DFT results

- NbMgSc (space group P4/nmm): r²SCAN K0 66 GPa